First-principles data

Compound & Space group & System & Method & Result \\
\hline
Rh3Ge2 & P-3m1 & - & WC & electronic density of states near the Fermi level (within about 0.2 eV) 0.276 states/eV per atom \\
ZrNbN2 & Pmma & - & r2SCAN & electronic density of states near the Fermi level (within about 0.2 eV) 0.428 states/eV per atom \\
RuW$_2$Ta$_3$ & P4/mmm & - & HSE06 & electronic density of states near the Fermi level (within about 0.2 eV) 0.368 states/eV per atom \\
BiNiHf & F-43m & +1.5% biaxial strain parallel to (110) & mBEEF & electronic density of states near the Fermi level (within about 0.2 eV) 0.570 states/eV per atom; ⟨v$_F$⟩ 4.958 10⁵ m/s; strain energy 4.856 meV/atom; average in-plane stress (σ$_{xx}$ + σ$_{yy}$)/2 (tensile > 0) 2.421 GPa \\
In$_2$CuPtTi$_2$ & P-6m2 & - & PBEsol & electronic density of states near the Fermi level (within about 0.2 eV) 0.784 states/eV per atom; Voigt–Reuss–Hill shear modulus 48.56 GPa; polycrystalline Young's modulus (Hill) 130.6 GPa; elastic stiffness c11 229.3 GPa; elastic stiffness c12 141.5 GPa; elastic stiffness c13 77.65 GPa \\
PbCdAg$_2$Te$_4$ & I-42m & - & PBEsol & electronic density of states near the Fermi level (within about 0.2 eV) 0.274 states/eV per atom; Voigt–Reuss–Hill shear modulus 10.96 GPa; polycrystalline Young's modulus (Hill) 30.29 GPa; elastic stiffness c11 52.15 GPa; elastic stiffness c12 38.53 GPa; elastic stiffness c13 38.44 GPa \\
Ni$_3$Sc$_5$ & P4/mmm & - & vdW-DF3-opt2 & electronic density of states near the Fermi level (within about 0.2 eV) 1.076 states/eV per atom \\
IrO2 & P42/mnm & +3.38% shear strain between [100] and [001] & r²SCAN+D3(BJ)-ATM & electronic density of states near the Fermi level (within about 0.2 eV) 0.478 states/eV per atom; strain energy 4.392 meV/atom; shear component of the stress tensor 3.938 GPa \\
ZnTiSc$_2$C & P4/mmm & - & HSE06 & electronic density of states near the Fermi level (within about 0.2 eV) 0.477 states/eV per atom; Voigt–Reuss–Hill shear modulus 96.27 GPa; polycrystalline Young's modulus (Hill) 227.1 GPa; elastic stiffness c11 252.0 GPa; elastic stiffness c12 26.66 GPa; elastic stiffness c13 60.45 GPa \\
AuPd$_2$Pt & P4/mmm & - & r²SCAN-L & electronic density of states near the Fermi level (within about 0.2 eV) 1.200 states/eV per atom; ⟨v$_F$⟩ 3.228 10⁵ m/s \\
molybdenum monophosphide & P-6m2 & - & MS2 & electronic density of states near the Fermi level (within about 0.2 eV) 0.387 states/eV per atom; ⟨v$_F$⟩ 6.204 10⁵ m/s \\
SnZr$_2$ & I4/mmm & at the lattice parameters of Ta$_2$Sn & r²SCAN+rVV10 & electronic density of states near the Fermi level (within about 0.2 eV) 0.644 states/eV per atom; ⟨v$_F$⟩ 3.660 10⁵ m/s \\
InTi$_4$C$_2$P & P-6m2 & - & r2SCAN & electronic density of states near the Fermi level (within about 0.2 eV) 0.474 states/eV per atom \\
AlAuHf & P6$_3$/mmc & - & r2SCAN & electronic density of states near the Fermi level (within about 0.2 eV) 0.621 states/eV per atom; relative total energy (F-43m phase taken as zero) 33.60 meV/atom \\
CuPtTi & P4/nmm & - & r²SCAN+SOC & electronic density of states near the Fermi level (within about 0.2 eV) 0.381 states/eV per atom \\
CuPtSr & P-6m2 & - & PBEsol & electronic density of states near the Fermi level (within about 0.2 eV) 0.387 states/eV per atom; ⟨v$_F$⟩ 6.563 10⁵ m/s; Voigt–Reuss–Hill shear modulus 30.21 GPa; polycrystalline Young's modulus (Hill) 79.78 GPa; elastic stiffness c11 145.5 GPa; elastic stiffness c12 86.80 GPa \\